Crystal	Symmetry	System	Theory	Remark	Result
ordered Sr1.5Ca0.5CoO3	Cm, no. 8	-	PBE+U	-	calculated band gap on the k-point mesh, which may exceed the true gap (0 if below 0.1 eV) 1.89 eV
In2B2N3As	Cm, no. 8	P = 10 GPa	mBJ	-	calculated E_g^dir 0.251 eV
BaSrTiRuO6	P4mm, no. 99	-2.25% (110) biaxial strain	CHGNet 0.3.0 (machine-learned potential)	-	volume per atom 12.5 Å^3/atom
PbSe (lead selenide)	-	ultrathin sheet	DFT-LDA	without LO-TO splitting	top zone-centre optical mode 176 cm^-1